First-principles data

formula & space group & method & result \\
\hline
Rb2AuCuTe2 & C2/m & PBEsol & v_t (polycrystal) 0.881 km/s; Θ_D (elastic) 87.94 K \\
NbW7 & P4/mmm & r2SCAN & unit cell dimension a 4.502 angstrom; unit cell dimension c 6.358 angstrom; theoretical density 17.78 g/cm^3; mean nearest-neighbor separation 2.752 angstrom; shortest center-to-vertex distance in the W coordination polyhedron 2.748 angstrom; distance from tungsten to the furthest atom in its first coordination sphere 2.763 angstrom \\
C8H18N2O4 & C2/m & r2SCAN+D3(BJ) & lowest q = 0 optical phonon frequency ν_opt (minus sign if imaginary) -84.96 cm^-1 \\
MnZn6 & Cmmm & mBEEF & net spin moment 0.45 Bohr magnetons per atom \\